First-principles data

Within r2SCAN+rVV10, orthorhombic Rb2Te3 (Immm, No. 71) is found to have an electron effective mass of 0.25 mₑ.
Ca2HfMoO6 (P21/c) was studied in r2SCAN+U, where its electron effective mass equals 7.70 mₑ.
tetragonal K2Ca2BiP (P4mm, No. 99) was studied in r2SCAN+rVV10, where its electron effective mass equals 0.26 mₑ.
monoclinic C2H9BKN (P21/c, No. 14) was studied in r2SCAN+rVV10, where its electron effective mass equals 0.82 mₑ.
Within r2SCAN+U, trigonal KNiInF6 (P-31c, No. 163) is found to have an electron effective mass of 0.66 mₑ.
Within r2SCAN meta-GGA, monoclinic P2Te2O9 (Cc, No. 9) is found to have an electron effective mass of 4.70 mₑ.
trigonal PbMgNiF6 (P-31c, No. 163) was studied in r2SCAN+U, where its electron effective mass equals 9.50 mₑ.
K2CuAsBr6 (Fm-3m) was studied in r2SCAN+rVV10, where its electron effective mass equals 0.26 mₑ.
Within r2SCAN meta-GGA, orthorhombic Nb2Te3O11 (P21212, No. 18) is found to have an electron effective mass of 6.80 mₑ.
orthorhombic GeVTe4 (Cmc21, No. 36) was studied in r2SCAN+rVV10, where its electron effective mass equals 1.50 mₑ.
A-La2O3 was studied in r2SCAN meta-GGA, where its electron effective mass equals 1.70 mₑ.
tetragonal BeIn2S4 (I-42m, No. 121) was studied in r2SCAN meta-GGA, where its electron effective mass equals 0.24 mₑ.
trigonal La2BiH2I (P-3m1, No. 164) was studied in r2SCAN meta-GGA, where its electron effective mass equals 0.47 mₑ.
tetragonal LiAgCl2 (P-4m2, No. 115) was studied in r2SCAN meta-GGA, where its electron effective mass equals 0.45 mₑ.
Rb2Ni2PoO6 (C2/m) was studied in r2SCAN+U, where its electron effective mass equals 0.76 mₑ.
Within r2SCAN+rVV10, orthorhombic C8H8Cl4N4Zn (Cmcm, No. 63) is found to have an electron effective mass of 2.90 mₑ.